First-principles data

AlGa3S4 (space group C2) was studied in LDA, where its CBM effective mass equals 0.29 m_0.
Al2 Ga2 S7 Sr2 Te1 (space group #8) was studied in r²SCAN, where its CBM effective mass equals 0.41 m_0.
Ge1 S4 Sr1 Zn1 (space group #82) was studied in GGA-PBEsol, where its CBM effective mass equals 0.57 m_0.
Within r²SCAN, Cl4 Rb2 Zn1 (space group #139) is found to have a CBM effective mass of 0.53 m_0.
Cs1 Ge1 H3 (space group #160) was studied in r²SCAN, where its CBM effective mass equals 0.95 m_0.
O6 Pb1 Sc2 Zr1 (space group #146) was studied in r²SCAN, where its CBM effective mass equals 1.33 m_0.
Within HISS+SOC, Be3Hg2ZnS6 (space group P3m1) is found to have a CBM effective mass of 0.37 m_0.
Ag1 Cl2 Rb1 (space group #129) was studied in r²SCAN, where its CBM effective mass equals 0.38 m_0.
Within rVV10, Ca1 I6 Mg1 Tl2 (space group #6) is found to have a CBM effective mass of 0.56 m_0.
Cd4 Mg1 Se5 (space group #160) was studied in mTASK, where its CBM effective mass equals 0.18 m_0.
Li2CdSnS4 (space group I-42m) was studied in HSE06, where its CBM effective mass equals 0.26 m_0.
Within GGA-PBEsol, Al1 Ca2 Ga1 O5 (space group #8) is found to have a CBM effective mass of 0.39 m_0.
Lu1 O5 S1 Sb1 Zn2 (space group #1) was studied in r2SCAN+D3(BJ), where its CBM effective mass equals 0.28 m_0.
Within r2SCAN+SOC, K2 Pt1 S1 Se1 (space group #15) is found to have a CBM effective mass of 0.62 m_0.
Within r²SCAN, Li1 Nb3 O8 (space group #8) (remark: doubtful) is found to have a CBM effective mass of 3.18 m_0.
Within HSE06, Mg1 Se5 Zn4 (space group #160) is found to have a CBM effective mass of 0.14 m_0.
Within HSE12, As4 Be1 Pb1 Sn1 Zn1 (space group #82) is found to have a CBM effective mass of 0.16 m_0.
Within r²SCAN, Ag4Zn2Si2Se3S5 (space group P1) is found to have a CBM effective mass of 0.19 m_0.
Within LDA, As2 Ga4 In1 P3 (space group #160) is found to have a CBM effective mass of 0.05 m_0.
Within mBEEF, Li3 P2 Sb1 Sr3 (space group #189) is found to have a CBM effective mass of 0.38 m_0.
Br6 Rh1 Sc1 (space group #5) was studied in r2SCAN+D3(BJ) (remark: doubtful), where its CBM effective mass equals 2.51 m_0.
Within GGA-PBEsol, Al1 Cu1 Mg2 S4 (space group #121) is found to have a CBM effective mass of 0.22 m_0.
Within LDA, Al7 As4 Sb3 (space group #160) is found to have a CBM effective mass of 0.10 m_0.
Within mTASK, Ba3 Be1 N2 O1 (space group #123) is found to have a CBM effective mass of 0.75 m_0.